Computed values

Formula & Space group & Case & Functional & E$_{vac}$ − E$_{CBM}$ [eV] \\
\hline
Sb$_3$AsSe$_6$ & P2$_1$/m & atomically thin sheet, 2 layers & rVV10 & 4.6 \\
Al2Si2O7 & P21/c & (010) surface, 9.3 Å film & MS0 & 3.2 \\